Calculations on Cu2MgHfO4 [P-3m1] with DFT-HSE06 (remark: doubtful: the step to a band edge, which was taken from another method's bands, may not hold here) yield a theoretical Eg (direct) of 0.647 eV.
With PET-OMat-S (machine-learned potential), we obtain for CoNi3 [R-3m] a K0 of 198 GPa.